Computed values

- amorphous In-Ga-Zn-O (In:Ga:Zn = 1:1:4), O atom (bonded to 1 In, 1 Ga and 2 Zn; 2.72 Å from the defect) at interstitial H (charge -1; as H on metal; nearest metals Zn at 1.6 Å, Zn at 2.0 Å, Zn at 2.5 Å, Zn at 2.7 Å and Zn at 3.1 Å): LAK on r2SCAN geometries (remark: such values missed their lab check; a learned potential made the glass; usually not the lowest form at this charge) oxygen-17 quadrupolar coupling C_Q -2.97 MHz
- gas-phase reaction PCl2(NHMe) → PCl2 + NHMe: a collision-limit estimate on r2SCAN-D4//PBE0-D3(BJ) (remark: not checked against measurements) upper limit of log10 k∞ (k∞ in s⁻¹) at 200 °C -13.8, upper limit of log10 k∞ (k∞ in s⁻¹) at 300 °C -8.1, upper limit of log10 k∞ (k∞ in s⁻¹) at 400 °C -4.1
- Ga$_{2}$O$_{3}$ in the amorphous phase, Ga atom (with a share of the trapped electrons; neighbours O at 1.92, 1.95 and 1.97 Å; nearest metal Ga at 2.36 Å; 2.71 Å from the defect) at an O vacancy holding one H (charge -1; as H on metal; the missing O was bonded to 3 Ga; nearest metals Ga at 1.7 Å, Ga at 1.9 Å, Ga at 2.2 Å, Ga at 2.7 Å and Ga at 3.2 Å): HSE06 ΔSCF on r2SCAN geometries (remark: not checked against measurements; a learned potential made the glass; metals trap two of the electrons, and in HSE06 such forms are almost never as stable as charge +1; without the cell's charged background, about 0.2 eV higher per unit of positive charge) Ga 2p core-level shift (CLS) from the mean Ga binding energy in the pristine film -0.82 eV
- bare wurtzite ZnO(10-10), ordered monolayer of the phosphonic acid C4H11O3P (R-PO(OH)2 → RPO3H* + H*, R = butyl, H* on a surface anion): rev-vdW-DF2 (remark: this kind of calculation missed its lab check; at one density or more, a proton has passed between the heads, so the equation gives their average form; at one density or more, protons moved, so the layer isn't quite the equation's product) grafting density σ with minimum energy per molecule (σ = 2.39, 2.98 or 3.98) 2.39 molecules/nm²
- prereaction complex for the ligand exchange Zn(CH$_{3}$)$_{2}$(g) + SiH$_{3}$N(CH$_{3}$)$_{2}$(g) → Zn(N(CH$_{3}$)$_{2}$)(CH$_{3}$)(g) + SiH$_{3}$CH$_{3}$(g), singlet: ωB97M-V//ωB97X-D3(BJ) (remark: not checked against measurements) 298 K enthalpy referenced to the isolated reactants -28.9 kJ mol⁻¹
- the gas-phase dissociative ionization e⁻ + CrMe → Cr⁺ + CH3 + 2 e⁻: B2GP-PLYP-D3(BJ)//ωB97X-D3(BJ) (remark: not checked against measurements) 0 K thermochemical limit for the reaction 8.65 eV
- glassy HfF$_{4}$, reaction Hf(OCH3)* + F* + Si(CH3)3(OCH3)(g) → Hf(OCH3)2* + SiF(CH3)3(g) at a top Hf atom (originally bonded to 6 F), 1.39 nm² cell: r2SCAN+rVV10 (remark: not checked against measurements; one site of one small amorphous model) ΔE$_{uptake}$ of the ligand -0.47 eV
- aqueous [BF3-F]⁻, before any attack on the bond shown by the dash: ωB97M-V/SMD//B3LYP-D4 Wiberg bond index (WBI) for the B-F bond to the departing group 0.71, IAO-derived charge of the boron center 1.15 e, partial charge on the leaving fluorine from intrinsic atomic orbital analysis -0.54 e, energy of the highest occupied molecular orbital -12.629 eV, ε$_{LUMO}$ (orbital may be diffuse) 0.812 eV
- tetragonal molybdenum boride Mo$_{3}$B$_{2}$ (No. 127), (111) top surface, current in that plane and perpendicular to [10-1], single crystal with fully diffuse surfaces: r2SCAN + a Boltzmann size-effect model (remark: not checked against measurements; its bulk resistivity comes from a calculation that missed its lab check) 295 K resistivity of a square nanowire, 5 nm × 5 nm cross-section 36.0 μΩ-cm, 295 K resistivity of a square nanowire, 10 nm × 10 nm cross-section 27.8 μΩ-cm, 295 K resistivity of a square nanowire, 20 nm × 20 nm cross-section 23.8 μΩ-cm
- isolated Mg atom dissolved in bond-switching-generated amorphous SiO$_{2}$ of standard density, charge +2, Fermi level at mid-gap, mean over cells' lowest sites: DD-PBE0 on r2SCAN geometries (remark: not checked against measurements; the glass is a bond-switching model) insertion energy relative to an isolated Mg atom -2.84 eV
- 2H-MoTe2 (P63/mmc), interstitial Cu, in the growth that favours it most, with chemical potentials relative to the elements of 0 eV for Cu: r2SCAN+rVV10 with HSE06 band edges (remark: a lower state may be missing; not checked against measurements) defect formation energy of the +1 charge state for E$_{F}$ at the valence band edge 0.35 eV, defect formation energy of the -1 charge state for E$_{F}$ at the valence band edge 2.86 eV, defect formation energy E^f for a mid-gap Fermi level 0.94 eV
- S substituting for Ni at the coincidence interface of NiAl(110) with bcc Ta(110), one solute atom per 0.70 nm², matched at 2:3 surface cells, rotated by 0°, Ta strained by 0.1% and 0.1%: DFT-PBEsol (remark: the same calculation in r2SCAN missed its lab check; an idealized interface, with no sites tried inside the Ta; the conductor would break within itself first) Rice-Wang strengthening energy per solute atom (positive = strengthening, negative = embrittling), solute remaining on the Ta surface -2.30 eV
- gas-phase reaction Sr(iPr-amd)2 + H2O → Sr(OH)(iPr-amd) + HiPr-amd, iPr-amd: N,N'-diisopropylacetamidinato: PBE0-D3(BJ) (remark: not checked against measurements) ΔrH(298 K) 38.0 kJ mol⁻¹, entropy of reaction, ΔS$_{rxn}$ (T = 298 K, P = 1 bar) 57 J/(mol K)
- gas-phase dissociative electron attachment e⁻ + 1-C4H8 → CH3CH2CHCH⁻ + H, parent molecule: 1-butene: CCSD(T)//ωB97X-D3(BJ) (remark: not checked against measurements) 0 K thermochemical limit for the reaction 3.95 eV
- wurtzite-phase GaN(0001) film with top and bottom MoSi$_{2}$(110) electrodes shorted together, 8 cation planes thick, tetragonal MoSi2 strained to fit the film, single domain, at the interface that the polarization points toward: r2SCAN+rVV10 (remark: not checked against measurements; the electrode is strained by up to 5.8%; an electrode reconstructed; an interface reacted; the film reconstructed here) surface density of contacts between the film's N and the electrode's Mo 2.5 per nm², shortest distance from a film nitrogen atom to an electrode molybdenum atom 2.62 Å, mean contact distance d(N_film–Mo_electrode) 2.62 Å, surface density of contacts between the film's Ga and the electrode's Mo 7.6 per nm², shortest distance from a film gallium atom to an electrode molybdenum atom 2.65 Å, mean contact distance d(Ga_film–Mo_electrode) 2.81 Å
- wurtzite AlN alloyed with Ca and Zr at 4.17% and 4.17% of the cation sites, respectively, stress-free, one quasi-random Al44Ca2Zr2N48 cell: DFT (LDA) (remark: not checked against measurements) a 3.139 Å, lattice parameter c 4.972 Å
- m-hafnium oxide, Ca incorporated on the Hf sublattice (CaHf), charge -2, no free-carrier scattering, 1e20 defects/cm³, averaged over directions: r2SCAN + T-matrix and Boltzmann transport (remark: this method missed its lab check on dopants that give free carriers; the defect's scattering is probably a little low; the host's anharmonic force constants fit less well than usual) κ$_{lat}$ at 300 K with the defect modeled as a pure force-constant perturbation 11.7 W/m-K
- pristine Pt(111), reaction Hf(NMe2)4 → C8H23HfN4* + H* (by C-H scission; Hf(NMe2)4 = tetrakis(dimethylamido)hafnium) at a full inhibitor layer of trimethoxy(propyl)silane (bound by Si(nPr)(OMe)3 → SiC6H15O3* + ½ H2; 1.8 per nm²), less one molecule per cell,, 1.67 nm² cell, gas at 10 Pa: transition-state theory on optB88-vdW//r2SCAN+rVV10 (remark: not checked against measurements; assumes that the H is carried off; with estimated vibrations) log10 of the net rate per site in s⁻¹ at 150 °C, for this reaction in the absence of competing ones 1.9, log10 of the net rate per site in s⁻¹ at 250 °C, for this reaction in the absence of competing ones 3.8, log10 of the net rate per site in s⁻¹ at 350 °C, for this reaction in the absence of competing ones 4.0
- excess Cs atom dissolved in fluorosilicate glass (SiOF) at 7% F, charge +1, mean over cells: DFT-r2SCAN (remark: the glass is a bond-switching model) Bader charge of cesium (Cs) at the beginning of the diffusion hop 0.95 e, net spin moment at the start of migration 0 Bohr magnetons, NN distance of Cs (initial state, IS, of the migration path) 3.03 Å, glass strain energy at the initial minimum of the migration path 0.19 eV
- O-site Bi in free-standing BiOCl single layer: r2SCAN+rVV10 + SOC (remark: such values missed their lab check) (1−/2−) defect level above the top of the valence band 3.19 eV, (1−/2−) defect level below the bottom of the conduction band -0.34 eV, ε(-1/-2) − E$_{vac}$ -4.55 eV
- amorphous Si$_{3}$N$_{4}$ bearing 4.3 fluorine atoms and 4.3 NH groups per square nanometer, reaction Ru(tmm)(CO)3 → RuC7H6O3* (in which the surface's Si-N bond parts; Ru(tmm)(CO)3 = tricarbonyl(trimethylenemethane)ruthenium), 1.16 nm² cell: r2SCAN+rVV10 (remark: one patch of a glass that a learned potential made; the slab has a lower form) d$_{TS}$(O–Si) of the bond formed in the reaction 2.06 Å, d$_{TS}$(C–N) of the bond formed in the reaction 1.71 Å, d$_{TS}$(Si–N) of the bond cleaved in the reaction 1.86 Å, lower bound on the saddle-point imaginary frequency 275 cm⁻¹
- amorphous MoO3 with 4.1 OH per nm² (a model of molybdenum's native oxide), reaction Hf(NMe2)4 → Hf(NMe2)3* + NMe2* (Hf(NMe2)4 = tetrakis(dimethylamido)hafnium), 1.46 nm² cell: HSE06-D3(BJ)//r2SCAN+rVV10 (remark: not checked against measurements; one patch of a glass that a learned potential made) reaction energy before product desorption, relative to the separated reactants -2.95 eV
- hydroxylated monoclinic ZrO$_{2}$(001) with 7.5×10¹⁴ cm⁻² bridging OH groups, reaction O-Hf(NMe2)3* + H2O → O-Hf(NMe2)2(OH)* + HNMe2 (co-reactant's ligand exchange; following O-H* + Hf(NMe2)4 → O-Hf(NMe2)3* + HNMe2; the grafted Hf is bonded to two O and one OH of the surface), 1.07 nm² cell: r2SCAN+rVV10 (remark: not checked against measurements) adsorption energy before reaction (negative if bound) -0.98 eV, reaction energy from separated reactants to separated products -0.32 eV, reaction energy for the lowest-energy site found, between separated reactants and separated products -0.96 eV, reaction energy excluding product desorption (separated reactants to adsorbed products) -1.12 eV, desorption energy of the gaseous product 0.80 eV
- hydrogen-terminated silicon (110) with one Si-H bond per top-layer atom, etch step (*Si)(*SiH)2SiH + H2O(g) → (*Si)(*SiH)SiH(OH) + *SiH2 (H2O breaking the Si-Si chain bond), 1.25 nm² cell: transition-state theory on HSE06-D3(BJ)//r2SCAN+rVV10 with a CCSD(T) cluster correction (remark: r2SCAN+rVV10 missed its lab check on barriers) log₁₀ of the barrier-crossing rate (s⁻¹ per free site) from the gas phase at 25 °C and 1 Torr -29.7, log₁₀ of the barrier-crossing rate (s⁻¹ per free site) from the gas phase at 250 °C and 1 Torr -15.9, log₁₀ of the barrier-crossing rate (s⁻¹ per free site) from the gas phase at 600 °C and 1 Torr -8.5, base-10 logarithm of the first-order rate constant in s⁻¹ for reaction of the adsorbed reactant at 25 °C -23.1